Calculated properties

formula & space group & system & method & remark & result \\
\hline
Ba2LaRuO6 & P-1 & Ra substituting for La, 1 in 4 & GGA-PBEsol & not the ground state & a 5.951 angstrom; unit-cell parameter b 5.978 angstrom; cell length c 6.093 angstrom; average distance from the dopant site to its 6 nearest neighbors 2.538 angstrom; change in average atomic volume 1.990 % \\
InSiTe$_3$ & P$\bar{3}$1m, trigonal & - & r2SCAN+D3(BJ) & - & a 7.074 angstrom; cell length c 7.213 angstrom \\
Hg$_3$Cd$_4$S$_5$Se$_2$ & Cm, monoclinic & substitutional P impurity at the S site (site 4 of 5), 1-in-15 replacement & r²SCAN & - & a 7.303 angstrom; unit-cell parameter b 4.216 angstrom; cell length c 24.28 angstrom; average distance from the dopant site to its 4 nearest neighbors 2.466 angstrom; change in average atomic volume -0.183 % \\
VTiS$_3$ & P2$_1$/m, monoclinic & substitutional P impurity at the S site (4-fold site), 1-in-18 replacement & r²SCAN & - & a 6.051 angstrom; unit-cell parameter b 3.325 angstrom; cell length c 8.537 angstrom; average distance from the dopant site to its 4 nearest neighbors 2.421 angstrom; change in average atomic volume 0.171 % \\
VTi$_2$Hf$_2$Se$_{10}$ & - & freestanding sheet & GGA-PBEsol & - & a 3.534 angstrom; unit-cell parameter b 30.49 angstrom; distance between the outermost atomic planes 3.229 angstrom \\
BiSn$_2$SbTe$_5$ & Cm, monoclinic & - & r²SCAN & - & a 14.10 angstrom; unit-cell parameter b 6.296 angstrom; cell length c 9.980 angstrom; mass per unit volume 6.378 g/cc; mean NN distance 2.968 angstrom; lattice angle β of the conventional cell 134.9 ° \\
Ti3Cu3O & Fd-3m & Cd substituting for Ti, 1 in 12 & r²SCAN & - & a 11.22 angstrom; average distance from the dopant site to its 2 nearest neighbors 2.486 angstrom; change in average atomic volume 1.676 % \\
AlIn$_2$N$_2$As & Imm2, orthorhombic & - & r²SCAN & - & a 3.688 angstrom; unit-cell parameter b 10.59 angstrom; cell length c 5.292 angstrom \\
LiCa4B3N6 & Im-3m & Sb substituting for Ca, 25% Sb & GGA-PBEsol & - & a 7.178 angstrom; change in average atomic volume 4.711 % \\
Zn$_3$Cd$_3$Se$_5$Te & P3m1, trigonal & substitutional Au impurity at the Zn site (site 2 of 3), 1-in-12 replacement & r²SCAN & - & a 4.213 angstrom; cell length c 20.95 angstrom; average distance from the dopant site to its 4 nearest neighbors 2.611 angstrom; change in average atomic volume 0.406 % \\
Sc2SbTe & R-3m & Mo substituting for Sc, 1 in 14 & r²SCAN & - & a 4.164 angstrom; cell length c 20.23 angstrom; average distance from the dopant site to its 6 nearest neighbors 2.910 angstrom; change in average atomic volume -0.945 % \\
Al$_3$MoTi$_2$ & Cmmm, orthorhombic & - & r²SCAN & - & a 4.067 angstrom; unit-cell parameter b 10.91 angstrom; cell length c 4.217 angstrom; mass per unit volume 4.838 g/cc; mean NN distance 2.699 angstrom; smallest interatomic separation 2.688 angstrom \\
Zr2PdBi3 & P-4m2 & - & r²SCAN & - & a 4.078 angstrom; cell length c 8.751 angstrom; mass per unit volume 10.45 g/cc; mean NN distance 2.995 angstrom; average distance from Bi to its 5 nearest neighbors 3.035 angstrom \\
Ru$_2$MgGe$_2$ & I4/mmm, tetragonal & substitutional Li impurity at the Mg site, 1-in-5 replacement & r²SCAN & - & a 4.183 angstrom; cell length c 9.679 angstrom; average distance from the dopant site to its 18 nearest neighbors 3.251 angstrom; change in average atomic volume -0.056 % \\
GaS & Pnnm, orthorhombic & - & r²SCAN & - & a 5.472 angstrom; unit-cell parameter b 9.138 angstrom; cell length c 3.652 angstrom \\
Co$_3$Ta & I4/mmm, tetragonal & substitutional Mo impurity at the Ta site, Mo doping level: 20% & GGA-PBEsol & - & a 3.591 angstrom; cell length c 7.226 angstrom; average distance from the dopant site to its 12 nearest neighbors 2.518 angstrom; change in average atomic volume -0.997 % \\